* TaPdGe [P-6m2, No. 187]: DFT-r2SCAN average DOS within approximately ±0.2 eV of the Fermi level 0.667 states/eV per atom, directionally averaged bare plasma frequency 4.201 eV, intraband plasma energy for polarisation parallel to the basal plane 4.076 eV, ħω_p,c 4.441 eV, (ρλ)_avg over directions 11.68 10⁻¹⁶ Ω m², in-plane ρ0 × λ (⊥ c) 12.65 10⁻¹⁶ Ω m²
* V4FeNi [P4/mmm]: DFT-PBEsol average DOS within approximately ±0.2 eV of the Fermi level 1.342 states/eV per atom, spin polarization P close to the Fermi level 9.43 %, G_VRH 51.90 GPa, VRH Young's modulus 144.1 GPa, second-order elastic constant C11 261.7 GPa, second-order elastic constant C12 219.4 GPa